| formula | space group | functional | average volume per atom [A^3/atom] |
|---|---|---|---|
| InPd5AgSb | #107 | r2SCAN | 17 |